First-principles data

[DFT-r2SCAN] Sn2Ag3Au4 (space group C2/m), (100) surface plane, 4.4 Å thick film: work function = 4.0 eV
[DFT-PBEsol] PbGeP2O8 (space group C2/c), neutral P_Ge center, simulation box of 48 atoms: calculated maximum gap around the Fermi energy = 2.936 eV, calculated energy gap between occupied and unoccupied states = 0.242 eV
[DFT-HSE06] ordered Si0.5Ge0.5 (space group Pnnm): unit-cell parameter a = 5.543 Å, lattice parameter b = 7.843 Å, unit-cell edge length c = 3.926 Å, D_calc = 3.920 g/cm3, avg. NN distance r_NN = 2.373 Å, minimum interatomic distance excluding H atoms = 2.345 Å
[DFT-r2SCAN] ZrBrCl (space group R3m), two-dimensional (2D) nanosheet, 3 layers thick: hole effective mass (harmonic mean over directions) = 0.451 m_e
[DFT-r2SCAN] Al2Ta3C (space group P4_132), (001) surface plane, 8.8 Å thick film: work function = 4.0 eV
[MACE-MPA-0 (machine-learned potential)] Mn4NbZr (space group P-3m1): bulk modulus B_0 = 164 GPa
[DFT-PBEsol] In10ReMnLa2 (space group I4/mmm): D_calc = 8.210 g/cm3, avg. NN distance r_NN = 2.917 Å, unit-cell parameter a = 6.677 Å, unit-cell edge length c = 15.13 Å, mean interatomic distance between manganese and its 8 nearest neighbouring atoms = 2.801 Å, mean interatomic distance between rhenium and its 8 nearest neighbouring atoms = 2.765 Å
[r2SCAN+rVV10] MoSTe (space group Pnma), N_S center, 1 in every 8 substituted (remark: doubtful: the moment doesn't fit the electron count, so bands are partly filled on this k-mesh): total spin moment m_s of the cell = 0.535 Bohr magnetons, largest on-site spin moment = 0.080 Bohr magnetons